Computed values

orthorhombic Au1 Ba1 Ge3 Sr1 in Fmmm, #69
functional: r²SCAN
resistivity times mean free path along worst axis: 149 ×10⁻¹⁶ Ω m²

rhombohedral La8 N3 O5 in R-3m, #166
functional: r²SCAN
resistivity times mean free path along worst axis: 15.2 ×10⁻¹⁶ Ω m²